Computed values

rhombohedral BiGeTe₃ (R-3, #148) / HSE06 / theoretical lowest direct bandgap: 0.89 eV / theoretical band-gap energy (incl. SOC): 0.22 eV
(211)-oriented olivine-type CaMgGeO₄ surface / r2SCAN (remark: may be polar) / E_surf: 1.43 J/m^2